| crystal | space group | system | method | result |
|---|---|---|---|---|
| delafossite CuInO2 | R-3m | -2% biaxial strain in the (0001) plane | GGA-PBEsol | ΔE vs. the undeformed cell 6.991 meV per atom; average in-plane stress (tensile positive) -3.942 GPa |
| NaCl-type BaS | - | ε_[110] = +2%, uniaxial | r²SCAN | ΔE vs. the undeformed cell 2.181 meV per atom; uniaxial stress (+ tensile, − compressive) 1.128 GPa |
| HfSeTe | P2/m | +2.4% uniaxial strain along [100], other dimensions held | PBE+D3(BJ) | ΔE vs. the undeformed cell 1.891 meV per atom; uniaxial stress (+ tensile, − compressive) 0.935 GPa |
| ordered HfS0.4Se1.6 | #164 | -1.5% (0001) biaxial strain | PET-OMat-S+D3(BJ) (machine-learned potential) | ΔE vs. the undeformed cell 4.774 meV per atom; average in-plane stress (tensile positive) -2.152 GPa |